Computed values

Pd4 V5 W3 (space group #107), I4mm order with 50% unlike pairs
functional: HISS
computed E_g: 0.0 eV